Calculations on BaLaN in P4/nmm with HSE06 yield a theoretical band gap of 0.00 eV. Calculations on Hf₂MnRu in Fm3̄m, no. 225 (cell parameters taken from Ta₂MnRu) with rMS-RPBEl yield a net magnetic moment of 0.00 μB per atom.